1. CdPbSeTe in P4/nmm, tetragonal, at 2 GPa: GGA-PBEsol index of refraction at 193 nm 1.249, k (193 nm) 1.743
2. zeta′-Au5Sn: GGA-PBEsol (remark: doubtful: two programs disagree under PBEsol) index of refraction at 193 nm 1.588